Simulation summary

At the time-dependent r²SCAN level, AlTc2 [I4/mmm, tetragonal] shows a position of the main maximum of −Im(1/ε) in TD-DFT of 24.9 eV.
At the time-dependent LDA level, Pt3B2 [R-3c, rhombohedral] shows a position of the main maximum of −Im(1/ε) in TD-DFT of 29.3 eV.
According to time-dependent LDA, MgLiSCl [P4/nmm, tetragonal] has a position of the main maximum of −Im(1/ε) in TD-DFT of 17.6 eV.
According to time-dependent r²SCAN, ordered W0.5Mo0.5C [P-6m2, hexagonal] has a position of the main maximum of −Im(1/ε) in TD-DFT of 27.9 eV.
According to time-dependent LDA, Re4Tc [R-3m] has a position of the main maximum of −Im(1/ε) in TD-DFT of 28.5 eV.
At the time-dependent r²SCAN level, Mg2Li2S3 [R-3m, rhombohedral] shows a position of the main maximum of −Im(1/ε) in TD-DFT of 17.9 eV.
At the time-dependent LDA level, IrPt2B3 [P-3m1] shows a position of the main maximum of −Im(1/ε) in TD-DFT of 29.9 eV.
At the time-dependent r²SCAN level, Ir15Mo3Li2 [C2/m, monoclinic] shows a position of the main maximum of −Im(1/ε) in TD-DFT of 30.5 eV.
According to time-dependent r²SCAN, Al3Li2O4N [Cmc2_1, orthorhombic] has a position of the main maximum of −Im(1/ε) in TD-DFT of 22.4 eV.
According to time-dependent r²SCAN, VLaGe3 [P6_3/mmc, hexagonal] has a position of the main maximum of −Im(1/ε) in TD-DFT of 16.4 eV.
At the time-dependent LDA level, AtCl4 [I4_1/amd, tetragonal] shows a position of the main maximum of −Im(1/ε) in TD-DFT of 20.4 eV.
According to time-dependent LDA, LuCrB4 [Cmmm] has a position of the main maximum of −Im(1/ε) in TD-DFT of 22.1 eV.